DFT results

| compound | symmetry | system | theory | ⟨d<sub>NN</sub>⟩ [Å] | film thickness measured between the outermost atomic centers [Å] | min. internuclear distance [Å] |
|---|---|---|---|---|---|---|
| Al<sub>3</sub>Ga<sub>2</sub> | #71 | (0 1 0) slab, 6.2 Å thick | PBEsol | 2.797 | 4.336 | 2.756 |